First-principles data

Calculations on an O vacancy near the interface of HfO2/SiO2 on the (001) surface of Si (1.1 Å into the amorphous HfO2 from interface 2, the first interface of SiO2 with HfO2, total charge 0, reaction: the O vacancy + H2 → 2 H on its cations) with r2SCAN (remark: one path at one site in one model; the start was held apart, and is no minimum; the H2 is bound to the site; not checked against measurements) yield an energy of the initial state with respect to the neutral site plus free H2 of 0.70 eV. With r2SCAN + harmonic transition-state theory, we obtain for C_i diffusion in Mo (space group Im-3m) (exposed to CH4 and H2 at 1 bar each, extrapolated from infinite dilution, ignoring compound formation) (remark: this method missed its lab check on diffusivities) a log₁₀ of the permeability Φ (atoms m⁻¹ s⁻¹) at 100 °C of -22.2, a log₁₀ of the permeability Φ (atoms m⁻¹ s⁻¹) at 400 °C of 0.1 and a log₁₀ of the permeability Φ (atoms m⁻¹ s⁻¹) at 800 °C of 10.7. Calculations on polar orthorhombic (Pca21) HfO2 with Cd on 6.25% of the cation sites and compensating vacancies on 3.12% of the O sites (fully relaxed, single Hf30Cd2O62 SQS) with HSE06 (remark: not checked against measurements) yield an ε∞ (mean) of 4.36. With r2SCAN + Landauer transport, we obtain for fcc Cu Σ5 (310)[001] symmetric tilt grain boundary with Ta segregant (taking the place of copper atoms, 2.47 solute atoms per square nanometre) (remark: this method missed its lab check on pure metals' clean boundaries; may not be converged) an impurity-induced excess boundary resistance (resistance × area) of 0.402 fΩ m², a RA of 0.555 fΩ m², a mean electron reflection probability of 38.9 % and a ballistic Landauer conductance per unit area of 0.7003 ×10¹⁵ S/m². Calculations on an In atom (neighbours O at 2.03, 2.04, 2.10, 2.22 and 2.53 Å; nearest metal Zn at 3.04 Å; 2.27 Å from the defect) at an O vacancy (charge +2; the missing O was bonded to 2 In and 2 Zn; nearest metals Zn at 1.8 Å, In at 2.3 Å, Zn at 2.9 Å, In at 2.9 Å and Zn at 3.2 Å) in amorphous In-Ga-Zn oxide (In:Ga:Zn = 2:1:2) with LAK on r2SCAN geometries (remark: such values missed their lab check, which had only other elements; a learned potential made the glass) yield a ¹¹⁵In NQCC (C_Q) of -374 MHz and an electric field gradient asymmetry parameter of 0.54. Calculations on the gas-phase dissociation BMe2(StBu)⁻ → BMe2⁻ + StBu with ωB97M-V//ωB97X-D3(BJ) (remark: not checked against measurements; the ion is at best metastable) yield a ΔE_diss(0 K) of 3.86 eV. With transition-state theory on ωB97M-V//r2SCAN+rVV10, we obtain for H2O adsorbed on a full inhibitor layer of trimethoxy(propyl)silane (bound by Si(nPr)(OMe)3 + H* → SiC5H13O2* + CH4O; 1.6 per nm²) on amorphous Ta2O5 with 4.7 OH per nm² (1.27 nm² cell) (remark: r2SCAN+rVV10 missed its lab check on layers' densities and losses; one patch of a glass that a learned potential made; the slab has a lower form) an Arrhenius activation energy of molecular desorption at 250 °C of 0.39 eV, a 150 °C rate constant for desorption as the intact molecule, as log10(k/s⁻¹) of 10.8, a 250 °C rate constant for desorption as the intact molecule, as log10(k/s⁻¹) of 11.7, a 350 °C rate constant for desorption as the intact molecule, as log10(k/s⁻¹) of 12.3 and a 450 °C rate constant for desorption as the intact molecule, as log10(k/s⁻¹) of 12.7. Calculations on a Cl atom (bonded to 3 Ru of the surface) of reacted BCl3 (split into BCl2 (on Ru) and Cl (on Ru)) on bare Ru(0001) (coverage 0.99 per nm²) with r2SCAN on r2SCAN+rVV10 geometries (remark: other products may be lower) yield a net Bader charge of the chlorine atom in the ground state of -0.47 e, a final-state Bader charge of Cl, including the core-hole charge of -0.03 e and a Bader electron gain ΔN of the adsorbate in response to core ionization (overestimates the transferred charge) of 0.61. With B2GP-PLYP-D3(BJ)//ωB97X-D3(BJ), we obtain for the gas-phase dissociation Hacac → CH3C(CH)OH + CH3CO (parent molecule: acetylacetone (enol)) (remark: not checked against measurements) a D_0 of 4.69 eV. With binary-encounter-Bethe (BEB) theory on Hartree-Fock orbitals with an ωB97M-V threshold, we obtain for gaseous MoCp(NH2)2 (name: diamido(cyclopentadienyl)molybdenum) (remark: not checked against measurements; Hartree-Fock's electronic state may differ from DFT's; a ground state's spin is unsure) an electron-impact TICS at 50 eV of 19.9 Å², an electron-impact TICS at 70 eV of 21.1 Å², an electron-impact TICS at 100 eV of 20.6 Å², an electron-impact TICS at 200 eV of 16.4 Å², an electron-impact TICS at 500 eV of 9.70 Å² and an electron-impact TICS at 1000 eV of 5.89 Å². Calculations on LuNi2Ge2 (space group I4/mmm) with r2SCAN (remark: not checked against measurements) yield an a-axis ρ₀λ figure of merit in the constant-mean-free-path approximation of 12.2 ×10⁻¹⁶ Ω m², a c-axis ρ₀λ figure of merit in the constant-mean-free-path approximation of 8.52 ×10⁻¹⁶ Ω m² and a ρλ averaged over directions at constant λ of 10.7 ×10⁻¹⁶ Ω m². Calculations on SiF2* -> SiF* + F* on PtSi(011) with Si termination, in the b < a < c setting with optB88-vdW//rev-vdW-DF2 (remark: not checked against measurements) yield a reaction energy with each species adsorbed separately of -0.23 eV. With HSE06, we obtain for an O vacancy near the interface of amorphous SiO2 on amorphous InGaZnO4 (model 2) (6.4 Å into the amorphous InGaZnO4 from interface 2, at a site bonded to 2 Ga + 1 In + 1 Zn) (remark: one site in one model) an integrated spin density in charge state 0 of 0.00 μB and a shortest Ga-In distance across the vacancy in charge state 0 of 2.74 Å. Calculations on L12 LaSn3 (space group Pm-3m) with TASK (remark: not checked against measurements; the lattice has imaginary phonons at 295 K in one or more functionals) yield a ρλ at constant λ of 9.53 ×10⁻¹⁶ Ω m². Calculations on interstitial F next to interstitial O in diamond-cubic Ge (space group Fd-3m) (at the measured lattice, charge -1, atom: Ge with 1 O at 1.79 Å, 1 F at 2.13 Å and 3 Ge at 2.42 to 2.48 Å, 1.8 Å from the defect) with r2SCAN yield a net Bader charge on Ge in the ground state of 0.84 e and a defect-induced change in the Bader charge on germanium of 0.84 e. Calculations on H_i defect in amorphous In-Ga-Zn oxide, cation ratio In:Ga:Zn = 2:2:1 (number of atoms: 168, sample index: 6, Fermi level: CBM, reference: ½H2) with DD-PBE0 (remark: a learned potential made the glass; not checked against measurements; includes a lasting rearrangement of the glass) yield a defect formation energy at the lowest-energy site (q = -1, OH beside two trapped electrons) of -0.34 eV.